r²SCAN on HSE06 geometries gives the magnesium–hydrogen complex (Mg_Al–Hᵢ) in wurtzite AlN (charge +1, spin 1/2, about Cs symmetry, nucleus: N with 3 Al at 1.91 Å and 1 Mg at 2.23 Å, with the most spin) (remark: in a test radical the isotropic part was over 25% off the all-electron value) an isotropic part of the nitrogen-14 hyperfine tensor of 26.5 MHz and a nitrogen-14 anisotropic hyperfine parameter (A∥ − a)/2 of 23.6 MHz.